gaseous RuH(PhEt)(CH3), PhEt: ethylbenzene by ωB97X-D3(BJ) → dipole moment 3.03 D
AuAl2 (Fm-3m), free-standing 0.64 nm thick (110) film, 3 atomic layers, 300 K, current along [001] by PBEsol on rescaled r2SCAN geometries (remark: not checked against measurements) → ballistic conductance per width (Fermi level shifted by -0.2 eV) 6.74 G₀/nm, ballistic conductance per width (Fermi level shifted by -0.1 eV) 6.62 G₀/nm, ballistic conductance per width (Fermi level shifted by +0.1 eV) 6.47 G₀/nm, ballistic conductance per width (Fermi level shifted by +0.2 eV) 6.08 G₀/nm